1. RuNbP [#62], (001) facet, 7.1 Å thick film: r²SCAN+D3(BJ)-ATM surface energy 2.99 J m-2
2. MgPb3S4 [R-3m], (11-20) surface, 4.0 Å film: HSE06 surface energy 0.15 J m-2
3. Hg2CdSeTe2 [#44], (100) facet, 11.3 Å thick film: LDA (remark: doubtful: it includes the strain energy of another functional's geometry) surface energy 0.30 J m-2
4. TiIrCoAl [P4mm], (110) surface, 4.3 Å film: HSE03 (remark: doubtful: it includes the strain energy of another functional's geometry) surface energy 1.99 J m-2
5. Al2Cu4Y [#139], (101) facet, 11.9 Å thick film: HSE06 (remark: doubtful: it includes the strain energy of another functional's geometry) surface energy 1.46 J m-2
6. Ni3Sn2Sb [Cmcm], (100) surface, 11.8 Å film: r2SCAN surface energy 1.34 J m-2
7. InMgCa3 [#63], (001) facet, 10.9 Å thick film: HSE12s (remark: doubtful: it includes the strain energy of another functional's geometry) surface energy 0.59 J m-2
8. Ag3RbSe2 [#12], (100) facet, 15.0 Å thick film: PBEsol surface energy 0.49 J m-2
9. CoNiAs [P-62m], (10-10) surface, 10.4 Å film: HSE06 (remark: doubtful: it includes the strain energy of another functional's geometry) surface energy 1.79 J m-2
10. NiSrSi2 [#166], (10-10) facet, 5.6 Å thick film: r²SCAN+rVV10 surface energy 1.47 J m-2
11. NiF3 [#148], (11-20) facet, 12.0 Å thick film: HSE06 (remark: doubtful: it includes the strain energy of another functional's geometry) surface energy 0.26 J m-2
12. anatase TiO2 [I41/amd], (101) surface, 14.0 Å film: PBEsol surface energy 0.58 J m-2; vs experimental value: TiO2 (anatase, I41/amd): mean surface energy = 0.7 J/m²
13. Al2AgAu2Ca [#164], (11-20) facet, 6.6 Å thick film: rMS-RPBEl (remark: doubtful: it includes the strain energy of another functional's geometry) surface energy 1.03 J m-2
14. SrPd2Al [R-3m], (10-10) surface, 10.0 Å film: PET-OMat-S (machine-learned potential) surface energy 1.04 J m-2
15. NbZr2Hf2N5 [#44], (010) facet, 6.8 Å thick film: PBEsol surface energy 1.61 J m-2
16. W8Nb [#139], (100) facet, 19.0 Å thick film: r2SCAN surface energy 4.34 J m-2